PW91 gives Lu2PdGa8 [P4/mmm] a heat of formation of -0.48 eV/atom.
PET-OMat-S (machine-learned potential) gives Pt4GeSi3 [Pm] a heat of formation of -0.61 eV/atom.
PBE+D3(BJ) gives ZnSnN2 [P-6m2] a heat of formation of 0.73 eV/atom.
LDA predicts that Zr4Fe6AlSb [P-3m1] (spins ferromagnetic) has a heat of formation of -0.44 eV/atom.
LDA predicts that TaMoSSe3 [P3m1] (remark: doubtful: it includes the strain energy of another functional's geometry) has a heat of formation of -0.84 eV/atom.
GGA-PBEsol predicts that CdHg4S5 [Imm2] has a heat of formation of -0.26 eV/atom.
AM05 predicts that CoSb6S2 [P-62m] (remark: doubtful: it includes the strain energy of another functional's geometry) has a heat of formation of 0.23 eV/atom.
r²SCAN gives YAlO3 [R-3c] a heat of formation of -3.68 eV/atom. Measurements on YAlO3 (perovskite, Pnma) find a formation enthalpy of -1813.4 kJ/mol (298 K).
PET-OMat-S+D3(BJ) (machine-learned potential) predicts that SiSSe [P3m1] has a heat of formation of -0.51 eV/atom.
r²SCAN gives ordered InP0.5Sb0.5 [P3m1] a heat of formation of -0.24 eV/atom.
SevenNet-l3i5 (machine-learned potential) predicts that In2GaAl3N3As3 [Cm] has a heat of formation of -0.26 eV/atom.
r²SCAN gives GeTi2O6 [C222] (remark: doubtful: it includes the strain energy of another functional's geometry) a heat of formation of -2.70 eV/atom.
MACE-MPA-0 (machine-learned potential) gives SnAl4 [I4/mmm] a heat of formation of 0.10 eV/atom.
revTPSS predicts that PtGe2 [Cmce] (remark: doubtful: it includes the strain energy of another functional's geometry) has a heat of formation of -0.35 eV/atom.
MACE-MPA-0 (machine-learned potential) gives MnFeGe [P63/mmc] a heat of formation of -0.10 eV/atom.
MACE-MPA-0+D3(BJ) (machine-learned potential) gives In2AlAs3 [Cc] a heat of formation of -0.25 eV/atom.